Computed values

Compound & Symmetry & Functional & Lattice parameter a [Å] & Unit cell dimension c [Å] & ρ$_{calc}$ [g/cm^3] & ⟨d$_{NN}$⟩ [Å] & Shortest nearest-neighbor distance [Å] \\
\hline
ordered Hf$_{0.5}$Zr$_{0.5}$C & P$\bar{6}$m2 & DFT (PBEsol) & 3.329 & 5.185 & 9.799 & 2.312 & 2.305 \\